Crystal & Case & Method & Remark & Result \\
\hline
decomposition COH* → CO* + H* over Si-terminated IrSi(011), indexed with b < a < c & - & r²SCAN+rVV10//rev-vdW-DF2 & not checked against measurements & ΔE of reaction with adsorbates at infinite separation -1.17 eV \\
the reaction CCCCC* → CCC* + C2* on Al-terminated Al3Ta(110) & - & RPBE//rev-vdW-DF2 & not checked against measurements & ΔE of reaction with adsorbates at infinite separation -1.02 eV \\
bare Ru(0001) & reaction Hf(OtBu)4 → Hf(OtBu)3* + OtBu* (Hf(OtBu)4 = tetrakis(tert-butoxo)hafnium) at a full inhibitor layer of acetylacetone (enol) (bound by Hacac → C5H7O2* + ½ H2; 2.5 per nm²), less one molecule per cell,, 1.57 nm² cell & r²SCAN+rVV10 & not checked against measurements & reaction energy with the products still adsorbed, referenced to the separated reactants -0.71 eV \\
bare a-Al2O3 & reaction MoOCl4 → MoOCl3* + Cl*, 1.11 nm² cell & rev-vdW-DF2//r²SCAN+rVV10 & not checked against measurements; one patch of a glass that a learned potential made & energy of the adsorbed products relative to the separated reactants, with surface annealing -2.83 eV \\
the reaction SiBrI2* → SiI2* + Br* on Si-terminated tetragonal WSi2(112) & - & r²SCAN+rVV10//rev-vdW-DF2 & not checked against measurements; a pose with a barely broken bond is lower & ΔE of reaction with adsorbates at infinite separation -0.61 eV \\
amorphous Si3N4 with 4.3 F and 4.3 NH per nm² & reaction RuO4 → RuO4* (with its Ru=O added across a bond of the surface's Si, which opens), 1.16 nm² cell & rev-vdW-DF2//r²SCAN+rVV10 & not checked against measurements; its edge-sharing tetrahedra may be unusually reactive; one patch of a glass that a learned potential made; the slab has a lower form & energy of the adsorbed products relative to the separated reactants, with surface annealing -0.09 eV \\
the reaction MoONCl* + H* → MoON* + HCl* on Mo/N-terminated β-Mo2N(001) & - & r²SCAN+rVV10//rev-vdW-DF2 & this method puts whole depositions too far uphill & ΔE of reaction with adsorbates at infinite separation 2.44 eV \\
clean (110) surface of molybdenum & reaction Si(nPr)(OMe)3 → Si(nPr)(OMe)2* + OMe* (Si(nPr)(OMe)3 = trimethoxy(propyl)silane), 1.12 nm² cell & r²SCAN+rVV10 & not checked against measurements & energy of the adsorbed products relative to the separated reactants, with surface annealing -3.01 eV \\
otherwise H-saturated Si(110) & reaction CH3* + H* → CH4(g) (recombinative desorption) at two bonded surface atoms (Ge-CH3 and Ge-H), 1.25 nm² cell & HSE06-D3(BJ)//r²SCAN+rVV10 & not checked against measurements & ΔE to the non-interacting products (reaction energy) 1.10 eV; E_rxn, adsorbed final state, no desorption 0.90 eV; product desorption energy 0.20 eV \\
fluorinated monoclinic ZrO2(-111), with 18.0 F per nm² & etch step *ZrF5 + HF(g) → *ZrF5-F + H (on 1 O) (HF splitting its H-F bond), 1.33 nm² cell & rev-vdW-DF2//r²SCAN+rVV10 & not checked against measurements; a surface atom is also pulled from its site; the surface is metastable, as it has a lower form & reaction energy from separated reactants to product 0.51 eV \\
clean GaAs(001)-c(4×4)β & reaction Si2H6(g) → SiH3* + SiH3* (dissociative adsorption) at the two atoms of one dimer (bare As and bare As), the dimer is the middle one of its block, 1.28 nm² cell & r²SCAN+rVV10 & not checked against measurements; other bonds change too & reaction energy relative to the separated reactants 0.53 eV \\
the reaction CH* → C* + H* on Al/Ir-terminated IrAl(110) & - & RPBE//rev-vdW-DF2 & not checked against measurements & ΔE of reaction with adsorbates at infinite separation 0.60 eV \\